The N-Ga pair (N_O–Ga_In) in cubic diindium trioxide (charge -1, on the In site with 6 O at 2.18 Å) was studied in r²SCAN (remark: such values missed their lab check, which had only other elements), where its initial-state In 3d binding-energy shift from the perfect crystal (mean over 2 atoms 2.6 Å from the defect's centre) equals -0.57 eV, its initial-state In 3d binding-energy shift from the perfect crystal (one atom 2.8 Å from the defect's centre) equals -0.55 eV, its initial-state In 3d binding-energy shift from the perfect crystal (one atom 3.4 Å from the defect's centre) equals -0.35 eV and its initial-state In 3d binding-energy shift from the perfect crystal (one atom 3.5 Å from the defect's centre) equals -0.33 eV.